First-principles data

1. lanthana (R$\bar{3}$): PBEsol energy relative to the P-3m1 structure 99.37 meV/atom
2. dihafnium silicide (I4/mcm), +2% uniaxial strain parallel to [110]: M06-SX density of states within about 0.2 eV of the Fermi level 0.155 states/eV per atom, energy relative to the unstrained cell 5.593 meV/atom, uniaxial stress, positive in tension 5.053 GPa
3. LaAgSb$_{2}$ (P4/nmm): PET-OMat-S (machine-learned potential) lowest optical phonon at the zone centre (negative if imaginary) 43.55 cm⁻¹
4. NbVRu (I4mm): mBEEF formation energy -0.28 eV/atom
5. TiIrRhIn (I$\bar{4}$m2), biaxial ε$_{∥}$ = +1%, (001) plane: HSE06 lowest optical phonon at the zone centre (negative if imaginary) 137.4 cm⁻¹
6. 1T-hafnium ditelluride: LDA density of states within about 0.4 eV of the Fermi level 0.295 states/eV per atom
7. ordered AlP$_{0.125}$As$_{0.875}$ (R3m): PET-OMat-S (machine-learned potential) shear modulus (Hill average) 40.58 GPa, Young's modulus (Hill average) 101.8 GPa, elastic constant C11 130.2 GPa, elastic constant C12 42.42 GPa, elastic constant C13 33.78 GPa, elastic constant C33 139.3 GPa
8. Cs$_{2}$HgGeSe$_{4}$ (I$\bar{4}$2m): r2SCAN static dielectric constant 9.6
9. Li$_{4}$CaP$_{2}$ (R$\bar{3}$m): GAM calculated band gap 0.92 eV
10. Al$_{5}$N$_{2}$P$_{2}$As (Imm2): MACE-MPA-0 (machine-learned potential) (remark: doubtful: it relaxed to a cell whose proportions differ from the given one's by over 8%) lowest optical phonon at the zone centre (negative if imaginary) 83.75 cm⁻¹
11. TaRuP (F-43m): LDA calculated band gap 0.42 eV
12. Co$_{2}$AgAl (P3m1), +2% uniaxial strain parallel to [1$\bar{1}$00]: WC density of states within about 0.2 eV of the Fermi level 0.793 states/eV per atom, mean Fermi velocity 2.950 10⁵ m/s, spin polarisation near the Fermi level -47.96 %, largest spin moment on one atom 1.842 μB
13. Sc$_{6}$AsP$_{2}$Se$_{3}$ (C2/m): PET-MAD-S 1.6 (machine-learned potential) transverse speed of sound in a polycrystal 3.491 km/s, elastic Debye temperature 425.9 K
14. HfZrCTe (P$\bar{6}$m2): r2SCAN volume 17.9 Å³/atom
15. Cd2HgS2Se (P1): HSE06 calculated band gap 1.36 eV
16. Ag$_{2}$Au (I4/mmm): PBEsol (remark: without LO-TO splitting) highest zone-center phonon frequency 162 cm-1
17. PtAg$_{3}$ (P4/mmm): LDA density of states within about 0.2 eV of the Fermi level 0.404 states/eV per atom, mean Fermi velocity 7.951 10⁵ m/s
18. silver(I) nitrate (R3c): HSE06 calculated band gap 3.12 eV
19. Ni2PdSn (P4/mmm): r2SCAN transverse speed of sound in a polycrystal 2.706 km/s, elastic Debye temperature 375.9 K
20. Sc$_{2}$HfCu (P4/mmm): HSE06 density of states within about 0.2 eV of the Fermi level 0.897 states/eV per atom, mean Fermi velocity 3.006 10⁵ m/s
21. TaSn$_{3}$S$_{5}$Se$_{3}$ (Pm): rVV10+SOC density of states within about 0.4 eV of the Fermi level 0.206 states/eV per atom
22. PtTe (R$\bar{3}$m), biaxial ε$_{∥}$ = +0.8%, (0001) plane: rVV10 density of states within about 0.2 eV of the Fermi level 0.518 states/eV per atom, mean Fermi velocity 7.297 10⁵ m/s, energy relative to the unstrained cell 1.379 meV/atom, mean in-plane stress, positive in tension 1.087 GPa
23. VCuAl (I4mm): PET-OMAD-S (machine-learned potential) volume 12.9 Å³/atom
24. Zn$_{3}$CdO$_{2}$SeS (P1): PBEsol bulk modulus 94 GPa